First-principles data

According to r²SCAN, IrBi3 [Im-3, #204] has a volume of 28.8 Å³ per atom. At the r²SCAN level, Ba2RuO5 [I4mm] shows a bulk modulus of 55 GPa. At the r²SCAN level, the (100) surface plane of terbium vanadate (TbVO4) [I4_1/amd, #141] (remark: 4f levels left out) shows an ionization energy of 7.57 eV. According to r²SCAN, GaAl3P4 [P-43m, #215] has a depth of absorption at 30.4 nm by TDDFT of 173.1 nm, a depth of absorption at 58.4 nm by TDDFT of 54.2 nm, a reflectance at 30.4 nm by TDDFT of 0.14 % and a reflectance at 58.4 nm by TDDFT of 5.4 %. According to r²SCAN, MgCdGe2As4 [I-4] has a volume of 24.9 Å³ per atom. At the r²SCAN level, Sc2MoGe2 [P4/mbm] (no spin) shows a formation energy of -0.67 eV per atom. At the r²SCAN level, Sr4Se3S [R-3m, #166] shows a bulk modulus of 47 GPa. According to r²SCAN, lead scandium antimonate (Pb2ScSbO6) [C2/c, #15] has a volume of 13.4 Å³ per atom. According to HSEsol, Ba2HgO2Cl2 [C2/m, #12] has a formation energy of -2.23 eV per atom. According to HSE, HfSe2S [P2_1/m, #11] has a volume of 24.1 Å³ per atom. At the r²SCAN level, Na5Sn2 [R-3m, #166] shows a shear modulus of 12 GPa and a Young's modulus of 29 GPa. According to Boltzmann equation in r2SCAN, BaSrCoN2 [C2/m, #12] (remark: without scattering by spins) has a ratio of the best direction's lattice thermal conductivity to the worst's at 300 K by the Boltzmann equation in r2SCAN of 1.42, a lattice thermal conductivity in its worst direction at 300 K by the Boltzmann equation in r2SCAN of 1.90 W/(m K) and a mean lattice thermal conductivity at 300 K by the Boltzmann equation in r2SCAN of 2.27 W/(m K).